{"formula": "Co3PdSi4", "sg": "R3", "case": "Ga substituting for Co, 1 in 12", "xc": "PET-OMat-S (machine-learned potential)", "substitution energy [eV]": 3.39}
{"formula": "ordered In0.6Ga0.4P0.6As0.4", "sg": "Cm, monoclinic", "case": "Cd_In center (site 2 of 3), 1 in 9", "xc": "DFT-PBEsol", "remark": "doubtful: it includes the strain energy of another functional's geometry", "substitution energy [eV]": 0.88}
{"formula": "WSiC2", "sg": "P3m1, trigonal", "case": "B_C center (next to 3 Si and 1 W), 1 in 18", "xc": "DFT-PBE", "remark": "doubtful: it includes the strain energy of another functional's geometry", "substitution energy [eV]": 0.76}
{"formula": "GaAl2N3", "sg": "Pm", "case": "In substituting for Ga (site 1 of 2), 1 in 4", "xc": "DFT-r2SCAN", "remark": "doubtful: it includes the strain energy of another functional's geometry", "substitution energy [eV]": 1.64}